Calculated properties

Q: What does vdW-DF2 give for a neutral S vacancy (site 1 of 3) in monoclinic PtTiS3Se (Cm, No. 8) (36-atom cell, from the pure elements) (remark: doubtful: it includes the strain energy of another functional's geometry)?
A: The E_form is 1.2 eV.

Task: estimate the PET-OMat-S (machine-learned potential) result for a neutral P vacancy (next to 3 Al and 1 Ga) in triclinic Al2GaN2P (P1, No. 1) (24-atom cell, from the pure elements).
Answer: E_form 1.7 eV

Task: estimate the HSE result for a neutral N vacancy (site 3 of 4) in monoclinic ordered Sc0.875Ga0.125N (C2/m, No. 12) (32-atom cell, from the pure elements) (remark: doubtful: it includes the strain energy of another functional's geometry).
Answer: E_form 4.0 eV

Q: What does TM give for a neutral As vacancy (6-fold site) in orthorhombic TaK7As4 (Pmn21, No. 31) (24-atom cell, from the pure elements) (remark: doubtful: it includes the strain energy of another functional's geometry)?
A: The E_form is 3.2 eV.

Task: estimate the N12 result for a neutral Si vacancy (site 3 of 6) in orthorhombic ordered Si0.5Sn0.5 (Pmm2, No. 25) (24-atom cell, Si-rich) (remark: doubtful: a label or description may not fit the structure that was computed).
Answer: E_form 0.3 eV

Q: What does GGA-PBEsol give for a neutral As vacancy (site 2 of 3) in tetragonal Ga7P2As5 (I-4m2, No. 119) (28-atom cell, from the pure elements)?
A: The E_form is 2.8 eV.

Q: What does MS0 give for the neutral Hf self-interstitial in trigonal VHfBr6 (P-31m, No. 162) (24-atom cell, from the pure elements) (remark: doubtful: it includes the strain energy of another functional's geometry)?
A: The E_form is 2.6 eV.

Q: What does r²SCAN+D3(BJ) give for a neutral Ag vacancy (site 3 of 3) in triclinic Ag5Pd2La4 (P-1, No. 2) (33-atom cell, from the pure elements)?
A: The E_form is 0.5 eV.